Calculated properties

CsTlF2 (C2/c) was studied in HSE, where its calculated band gap equals 4.6 eV.
Within r2SCAN+rVV10, TlAuS₃ (C2/c) is found to have a calculated least direct gap of 1.80 eV.
Within r²SCAN, Mn3Ru (Fm-3m) is found to have a bulk modulus of 130 GPa.
Within r²SCAN, LiCu₃Fe₄O₁₂ (Im3̄) is found to have a largest atomic moment of 2.89 μB, a magnetisation of 0.78 T and a size of the spin polarisation at Fermi level of 20 %.
MgTa₃H₅ (Cm) was studied in r²SCAN, where its formation energy equals -0.2 eV per atom.
Within r²SCAN, ThNbN3 (R3c) is found to have a volume of 13 Å³ per atom.
Within G0W0 with the Bethe-Salpeter equation (from r2SCAN), YInCl₄ (C2/c) (remark: estimated for the indirect exciton, with the direct one at 5.06 eV) is found to have a calculated optical gap by G0W0 and the Bethe-Salpeter equation of 4.97 eV.
CsAuS₂ (P4/mbm) was studied in r²SCAN, where its density equals 5.54 g/cm³, its energy above competing phases equals 4 meV/atom and its cohesive energy equals 3.22 eV/atom.